Within r²SCAN, Au4 Ga3 (space group I4/mmm) is found to have a V/N of 17.4 Å^3/atom.
Sr3S2Se (space group P-3m1) was studied in PET-OMAD-S (machine-learned potential), where its ΔE_f equals -2.16 eV per atom.